First-principles data

At the MACE-MPA-0 (machine-learned potential) level, Mg2LiIr3In2 in P-4m2 shows a polycrystalline shear modulus in the Voigt-Reuss-Hill approximation of 48.36 GPa, a Hill Young's modulus EH of 128.4 GPa, an elastic stiffness constant C11 of 222.8 GPa, an elastic stiffness constant C12 of 45.71 GPa, an elastic stiffness constant C13 of 104.4 GPa and an elastic stiffness constant C33 of 164.6 GPa. At the MACE-MPA-0 (machine-learned potential) level, L10 CuNi shows a polycrystalline shear modulus in the Voigt-Reuss-Hill approximation of 63.65 GPa, a Hill Young's modulus EH of 167.6 GPa, an elastic stiffness constant C11 of 266.2 GPa, an elastic stiffness constant C12 of 57.69 GPa, an elastic stiffness constant C13 of 130.6 GPa and an elastic stiffness constant C33 of 199.5 GPa. In the lab, Cu0.5Ni0.5 (alloy, Fm-3m) shows a Young's modulus of 200 GPa (film, homogeneous annealed foil, (111) texture, in-plane, microtensile test). According to EAM (force field), Au in Fm-3m, No. 225 has a polycrystalline shear modulus in the Voigt-Reuss-Hill approximation of 27.54 GPa, a Hill Young's modulus EH of 78.33 GPa, an elastic stiffness constant C11 of 186.6 GPa, an elastic stiffness constant C12 of 157.5 GPa and an elastic stiffness constant C44 of 42.22 GPa. Experiment gives it a shear modulus of 28 GPa (fcc, polycrystal), a Young's modulus of 80 GPa (fcc, 298 K), a C11 of 196 GPa (single crystal), a C12 of 162 GPa (cubic, 298 K) and a C44 of 42 GPa (fcc). At the MACE-MPA-0 (machine-learned potential) level, PPbSeY in P4/mmm, No. 123 shows a polycrystalline shear modulus in the Voigt-Reuss-Hill approximation of 32.26 GPa, a Hill Young's modulus EH of 82.73 GPa, an elastic stiffness constant C11 of 105.3 GPa, an elastic stiffness constant C12 of 63.92 GPa, an elastic stiffness constant C13 of 24.74 GPa and an elastic stiffness constant C33 of 133.2 GPa. According to PET-OMat-S (machine-learned potential), Al12NbTaW2 in Pmmm, No. 47 has a polycrystalline shear modulus in the Voigt-Reuss-Hill approximation of 76.65 GPa, a Hill Young's modulus EH of 192.5 GPa, a νH of 0.256, a polycrystalline longitudinal sound velocity of 6.027 km s⁻¹, an aggregate shear-wave velocity VS of 3.454 km s⁻¹ and a Debye temperature from elastic constants of 457.3 K. At the PET-MAD-S 1.6 (machine-learned potential) level, Cl6CsTiTl in P3m1, No. 156 shows a polycrystalline shear modulus in the Voigt-Reuss-Hill approximation of 6.36 GPa, a Hill Young's modulus EH of 16.12 GPa, an elastic stiffness constant C11 of 30.79 GPa, an elastic stiffness constant C12 of 11.44 GPa, an elastic stiffness constant C13 of 3.47 GPa and an elastic stiffness constant C33 of 15.21 GPa. At the PET-MAD-S 1.6 (machine-learned potential) level, Bi6In5Tl in P-4m2, No. 115 shows a polycrystalline shear modulus in the Voigt-Reuss-Hill approximation of 7.94 GPa, a Hill Young's modulus EH of 22.04 GPa, an elastic stiffness constant C11 of 52.07 GPa, an elastic stiffness constant C12 of 42.35 GPa, an elastic stiffness constant C13 of 32.65 GPa and an elastic stiffness constant C33 of 28.40 GPa. At the GGA-PBEsol level, SSeZn2 in R3m, No. 160 shows a polycrystalline shear modulus in the Voigt-Reuss-Hill approximation of 31.43 GPa, a Hill Young's modulus EH of 82.23 GPa, an elastic stiffness constant C11 of 121.2 GPa, an elastic stiffness constant C12 of 49.94 GPa and an elastic stiffness constant C13 of 42.65 GPa. According to EAM (force field), Co2PdPt in P4/mmm, No. 123 has a polycrystalline shear modulus in the Voigt-Reuss-Hill approximation of 66.23 GPa, a Hill Young's modulus EH of 179.8 GPa, an elastic stiffness constant C11 of 318.3 GPa, an elastic stiffness constant C12 of 136.6 GPa, an elastic stiffness constant C13 of 186.4 GPa and an elastic stiffness constant C33 of 242.4 GPa. According to PET-OMat-S (machine-learned potential), GeNiPt3Si3 in Pm, No. 6 has a polycrystalline shear modulus in the Voigt-Reuss-Hill approximation of 59.06 GPa, a Hill Young's modulus EH of 157.6 GPa, a νH of 0.334, a polycrystalline longitudinal sound velocity of 4.619 km s⁻¹, an aggregate shear-wave velocity VS of 2.304 km s⁻¹ and a Debye temperature from elastic constants of 312.5 K. At the AM05 level, MgSrTe2 in P4/mmm, No. 123 shows a polycrystalline shear modulus in the Voigt-Reuss-Hill approximation of 22.97 GPa, a Hill Young's modulus EH of 57.40 GPa, an elastic stiffness constant C11 of 68.35 GPa, an elastic stiffness constant C12 of 31.31 GPa, an elastic stiffness constant C13 of 14.87 GPa and an elastic stiffness constant C33 of 85.07 GPa. According to MACE-MPA-0 (machine-learned potential), vacancy-ordered double perovskite Cs2SnCl6 in Fm-3m has a polycrystalline shear modulus in the Voigt-Reuss-Hill approximation of 6.01 GPa, a Hill Young's modulus EH of 14.78 GPa, an elastic stiffness constant C11 of 18.48 GPa, an elastic stiffness constant C12 of 4.40 GPa, an elastic stiffness constant C44 of 5.41 GPa and a νH of 0.229. According to PET-OMat-S (machine-learned potential), NiAgCu2 in P2/m has a polycrystalline shear modulus in the Voigt-Reuss-Hill approximation of 49.17 GPa, a Hill Young's modulus EH of 132.2 GPa, a νH of 0.344, a polycrystalline longitudinal sound velocity of 4.705 km s⁻¹, an aggregate shear-wave velocity VS of 2.292 km s⁻¹ and a Debye temperature from elastic constants of 325.8 K. According to PET-OMAD-S (machine-learned potential), C3GeSi3Sn in C2, No. 5 has a polycrystalline shear modulus in the Voigt-Reuss-Hill approximation of 96.52 GPa, a Hill Young's modulus EH of 237.4 GPa, a νH of 0.230, a calculated Vickers hardness (empirical relation) of 14.57 GPa, a polycrystalline longitudinal sound velocity of 7.649 km s⁻¹ and an aggregate shear-wave velocity VS of 4.531 km s⁻¹. At the GGA-PBE level, WO3 in Pm-3m shows a polycrystalline shear modulus in the Voigt-Reuss-Hill approximation of 125.9 GPa, a Hill Young's modulus EH of 319.8 GPa and a ΔE relative to P4/nmm of 23.42 meV per atom. At the MACE-MPA-0+D3(BJ) (machine-learned potential) level, Al8S3Se3Te2 in P3m1, No. 156 shows a polycrystalline shear modulus in the Voigt-Reuss-Hill approximation of 14.40 GPa, a Hill Young's modulus EH of 36.47 GPa, an elastic stiffness constant C11 of 62.10 GPa, an elastic stiffness constant C12 of 20.78 GPa, an elastic stiffness constant C13 of 14.74 GPa and an elastic stiffness constant C33 of 28.50 GPa.